At the r²SCAN+D3(BJ) level, trigonal S4Se2Ti3 (P3m1) shows a lattice constant a of 3.442 Å and a lattice constant c of 17.50 Å.
At the HISS level, the (1 0 0) orthorhombic BiNa2Rb surface (Pmmn) (10.9-Å-thick slab) shows an electron affinity of 2.8 eV.
At the PBEsol level, tetragonal La4Si4TiZr3 (I-42m) shows a volume of 23 Å³/atom.
According to HSE06, Zn_Au in L12-ordered Au3Cu (1-in-24 replacement) (remark: doubtful: it includes the strain energy of another functional's geometry) has a substitution energy of -0.5 eV.
According to HSE06, the (100) surface of YCoSn (Pnma) (3.6 Å film) has a theoretical smallest direct gap of 0.669 eV.
According to PBEsol, Zn_Ag in orthorhombic Ag2F7K3 (Ccce) (1-in-4 replacement) has a lattice constant a of 6.055 Å, a lattice constant b of 21.29 Å, a lattice constant c of 6.054 Å, a mean distance from the doped site to its 6 nearest neighbours of 2.009 Å and a change in volume per atom of -3.147 %.
At the r2SCAN level, Au2AsPO8 (C2) shows a bulk modulus of 31 GPa.
According to rMS-RPBEl, the (10-11) rhombohedral indium(III) telluride surface (R-3c) (9.2-Å-thick slab) (remark: doubtful: it includes the strain energy of another functional's geometry) has a surface energy of -0.1 J/m2.
At the optB86b-vdW level, the (1 0 0) tetragonal Al4Cr3 surface (I4/mmm) (7.5-Å-thick slab) (remark: doubtful) shows a work function of 4.1 eV.
At the PBEsol level, Ti2TaZn (P4/mmm) shows an energy of formation of -0.1 eV/atom.
According to rVV10, v_Se^{0} (next to 1 Pd and 2 Sn) in monoclinic PdSe4Sn (C2/m) (simulation box of 36 atoms) has a theoretical gap between filled and empty levels of 0.040 eV.
According to PBEsol, the (1 1 0) monoclinic Cu7Rh3 surface (C2/m) (7.0-Å-thick slab) has a density of states within about 0.2 eV of the Fermi level of 1.093 states/eV per atom.
At the PBEsol level, a neutral Si-on-Au antisite in AuCuSi2 (P2/m) (32-atom cell, from the pure elements) shows a defect formation energy of 1.5 eV.
At the HSE06+D3(BJ) level, an isolated sheet of rhombohedral At3Sb (R-3) (N = 2 layers) shows an ionization energy of 6.1 eV.
At the HSE06 level, Ge_Al in tetragonal AlPt6Ta (P4/mmm) (1-in-4 replacement) shows a density of states within about 0.4 eV of the Fermi level of 0.207 states/eV per atom.
According to HSE06, Ge_P in orthorhombic CsGaP (Immm) (1-in-10 replacement) (remark: doubtful: it includes the strain energy of another functional's geometry) has a substitution energy of 1.6 eV.